(101)-oriented alpha-cristobalite SiO2 with a silanol number of 4.9 OH/nm2 (all single silanols), reaction O-Sn(NMe2)3* + H2O2 → O-Sn(NMe2)2(OOH)* + HNMe2 (co-reactant's ligand exchange; following O-H* + Sn(NMe2)4 → O-Sn(NMe2)3* + HNMe2; the grafted Sn is bonded to one O of the surface), 1.63 nm² supercell / transition-state theory on RPBE//r2SCAN+rVV10 (remark: r2SCAN+rVV10 missed its lab check on barriers) / decadic logarithm of the rate of passage over the barrier (s⁻¹ per empty site) starting from gas at 1 Torr and 300 °C: -0.7 / decadic logarithm of the rate of passage over the barrier (s⁻¹ per empty site) starting from gas at 1 Torr and 400 °C: -0.7 / log10 surface reaction rate constant (s⁻¹, from the adsorbed state, 100 °C): 7.0 / log10 surface reaction rate constant (s⁻¹, from the adsorbed state, 200 °C): 7.9 / log10 surface reaction rate constant (s⁻¹, from the adsorbed state, 300 °C): 8.4 / log10 surface reaction rate constant (s⁻¹, from the adsorbed state, 400 °C): 8.8